Compound  Symmetry  Case  Functional  Remark  Result
Hg5SeTe4  R3m  -  Stillinger-Weber (force field)  without LO-TO splitting  highest-frequency Γ mode without LO–TO splitting 201 1/cm
AgCu7  P4/mmm  -  OFR2  -  atomic volume 12.0 Å³ per atom
Ba2Au  R-3m  at the lattice parameters of Ba2Pt  HSEsol  -  DOS near E_F (about ±0.2 eV) 0.855 states/eV per atom; average band velocity magnitude at E_F 4.110 10⁵ m/s
CSi3  Cm  -  DFT (r2SCAN)  -  lowest ω_opt(Γ) (< 0 if imaginary) 122.9 1/cm
MoRu2Ni  P-6m2  under an applied pressure of 6 GPa  HSEsol  -  DOS near E_F (about ±0.2 eV) 0.877 states/eV per atom; average band velocity magnitude at E_F 4.041 10⁵ m/s
Ir2RhCu  I-4m2  -  DFT (r2SCAN)  -  DOS near E_F (about ±0.2 eV) 0.964 states/eV per atom; average band velocity magnitude at E_F 3.869 10⁵ m/s; directionally averaged bare plasma frequency 5.958 eV; intraband plasma energy for polarisation parallel to the basal plane 6.855 eV; c-axis Drude plasma frequency 3.539 eV; ρ_0λ averaged over transport directions 6.839 10⁻¹⁶ Ω m²
NbMoPt6  P-6m2  -  hybrid DFT (HSE06)  -  aggregate compressional wave velocity V_P 4.873 km s⁻¹; speed of sound (shear waves, polycrystal) 2.473 km s⁻¹; elastic Debye temperature θ_D 332.7 K
AgAlO2  Pna21  sheared by +3.6% between the [001] and [010] axes  hybrid DFT (HSE06)  -  calculated smallest valence-to-conduction band gap at the same k-point 2.649 eV
Al4TeSeS2  R3m  under an applied pressure of 1 GPa  vdW-DF3-opt2  -  calculated band gap 0.45 eV
Hg4SSe3  Pmmm  -  hybrid DFT (HSE06)  -  atomic volume 22.9 Å³ per atom
LiInF4  Cmmm  -  PET-MAD-S 1.6 (machine-learned potential)  -  lowest ω_opt(Γ) (< 0 if imaginary) 79.99 1/cm
In3Ga3AlP7  R3m  -  DFT-PBEsol  -  calculated smallest valence-to-conduction band gap at the same k-point 0.808 eV